DFT results

In$_{5}$AlP$_{4}$Sb$_{2}$ (space group Pmm2)
functional: PET-OMat-S (machine-learned potential)
Debye temperature from elastic constants: 262.5 K

Fe6PtNi (space group I4/mmm)
functional: MS-B86bl
calculated band gap E$_{g}$: 0.00 eV

VNiAs (space group Pnma), uniaxial strain ε = +3% along [100]
functional: HSE06
DOS within ~0.4 eV of E$_{F}$: 0.284 states/eV per atom
strain energy: 7.781 meV per atom
applied uniaxial stress (σ > 0 for tension): 6.421 GPa

NiCu$_{6}$ (space group R$\bar{3}$)
functional: rMS-RPBEl
average volume per atom: 11.3 Å³/atom